First-principles data

Task: estimate the HSE06 hybrid DFT result for K5LiSb2 (space group R-3m, no. 166).
Answer: calculated band gap 1.12 eV

Q: What does PET-OMat-S (machine-learned potential) give for the (11-20) surface plane of IrRh2Pt (space group R-3m, no. 166) (12.2 Å film)?
A: The γ_surf is 2.40 J m⁻².

Q: What does r2SCAN meta-GGA give for a neutral Nb-site vacancy (site 3 of 5) in TiNb14Al (space group P4/mmm, no. 123) (32-atom cell)?
A: The DOS within ~0.4 eV of EF is 1.175 states/eV per atom.

Q: What does DFT (PBEsol) give for a neutral Au-on-Sn antisite (site 2 of 3) in AuCu5Sn3Bi3 (space group P3m1, no. 156) (36-atom cell)?
A: The DOS within ~0.4 eV of EF is 0.373 states/eV per atom.

Q: What does DFT (PBEsol) give for a neutral Sr-site vacancy (site 2 of 2) in Sr4AuN2I (space group R-3m, no. 166) (32-atom cell, from the pure elements)?
A: The energy of formation is 4.25 eV.

Task: estimate the DFT (PBEsol) result for Cu2ZnGa2Se5 (space group Cm).
Answer: volume per atom 21.7 Å3/atom

Task: estimate the DFT-LDA result for a 2D sheet of Ga2SnI6 (space group R3, no. 146) (1 layer).
Answer: valence band maximum below the vacuum level 6.22 eV

Task: estimate the DFT (PBEsol) result for CsAuTe (space group Pmma, no. 51).
Answer: enthalpy of formation -0.66 eV/atom

Q: What does rev-vdW-DF2 give for S substituting for N (site 3 of 4) in Hf7ZrN8 (space group P-1) (1 in 16) (remark: doubtful: it includes the strain energy of another functional's geometry)?
A: The substitution energy is 3.09 eV.

Q: What does PBEsol+DMFT give for a slab cut parallel to the (10-11) plane of Fe3Ga2 (about 8 Å thick)?
A: The calculated band gap is 0.00 eV.

Task: estimate the optB88-vdW result for W on the Sc site in ScS (space group P63/mmc, no. 194) (1 in 18).
Answer: DOS within ~0.4 eV of EF 0.598 states/eV per atom

Q: What does r2SCAN meta-GGA give for Mn on the Ni site in DyNiSb2 (space group P4/nmm, no. 129) (25% Mn) (remark: doubtful: the cells may be in different spin or electronic states, so their differences needn't come from the stated change)?
A: The DOS within ~0.4 eV of EF is 0.819 states/eV per atom, the spin polarization near the Fermi level is -38.17 %, the total spin magnetic moment of the cell is 22.56 μB and the maximum local spin moment is 4.716 μB.